DFT results

formula  space group  case  theory  result
Cu₃BiS₄  I4̄2m  -  hybrid DFT (HSE06)  density of states within about 0.4 eV of the Fermi energy 0.379 states/eV per atom
Hf₂MoPtSi₂  Pmc2₁  -  DFT (r2SCAN)  density of states within about 0.4 eV of the Fermi energy 0.623 states/eV per atom
PdPS  P213  -  hybrid DFT (HSE06)  density of states within about 0.4 eV of the Fermi energy 0.351 states/eV per atom
TaMoN  P4/nmm  vanadium at the Ta position, sublattice concentration 1/8  DFT (PBEsol)  density of states within about 0.4 eV of the Fermi energy 0.319 states/eV per atom
IrPt7  Fm-3m  neutral Pt vacancy (next to 2 Ir and 10 Pt), 32-atom cell  rMS-RPBEl  density of states within about 0.4 eV of the Fermi energy 1.409 states/eV per atom
Ti₂TaMoSi₄  Pmm2  neutral Mo vacancy defect (VMo), simulation box of 32 atoms  DFT (r2SCAN)  density of states within about 0.4 eV of the Fermi energy 0.524 states/eV per atom
LaGe  Pnma  Ga at the Ge position (GaGe), with 25% gallium  HISS+SOC  density of states within about 0.4 eV of the Fermi energy 0.640 states/eV per atom
Ti₂FeIr₂CuAl₂  P4̄m2  neutral Fe on the Al site (FeAl), simulation box of 32 atoms  DFT (PBEsol)  density of states within about 0.4 eV of the Fermi energy 0.590 states/eV per atom; spin polarization P close to the Fermi level -0.84 %; total spin moment per cell 3.591 Bohr magnetons; largest single-site spin moment (m_max) 2.851 Bohr magnetons